Computed values

Q: What does PBE+D3 give for a sheet of Sb2SeTe2 (remark: doubtful)?
A: The ionization potential (IP) is 4.7 eV.

Q: What does vdW-DF give for a sheet of WSeTe (two monolayers in the same orientation, tellurium above selenium) (remark: doubtful)?
A: The ionization potential (IP) is 5.6 eV.

Q: What does PBE give for a sheet of platinum diselenide (bilayer, 0° twist, Se over deeper-lying Se)?
A: The ionization potential (IP) is 4.7 eV.

Q: What does rev-vdW-DF2 give for a sheet of cadmium bromide (bilayer, 0° twist, Br over deeper-lying Br)?
A: The ionization potential (IP) is 7.4 eV.

Task: estimate the LDA result for a sheet of tungsten ditelluride (bilayer, 180° twist, Te on top of W).
Answer: ionization potential (IP) 4.9 eV

Task: estimate the HSE06 result for a sheet of tin disulfide (bilayer, one layer rotated by 180°, S directly above S).
Answer: ionization potential (IP) 7.3 eV

Q: What does PBE+D3(BJ) give for a sheet of bismuth sulfide (parallel bilayer, S-on-S stacking)?
A: The ionization potential (IP) is 6.3 eV.

Task: estimate the LDA result for a sheet of germanium selenide (two monolayers in the same orientation, germanium above selenium) (remark: doubtful).
Answer: ionization potential (IP) 6.0 eV

Task: estimate the r²SCAN+rVV10 result for a sheet of lead bromide (two monolayers in the same orientation, bromine above lead).
Answer: ionization potential (IP) 7.3 eV

Task: estimate the PBE result for a sheet of molybdenum ditelluride.
Answer: ionization potential (IP) 4.8 eV

Task: estimate the PBE+D3(BJ) result for a sheet of tungsten disulfide (bilayer, 180° twist, S on top of W).
Answer: ionization potential (IP) 5.3 eV

Q: What does rev-vdW-DF2 give for a sheet of molybdenum diselenide?
A: The ionization potential (IP) is 5.5 eV.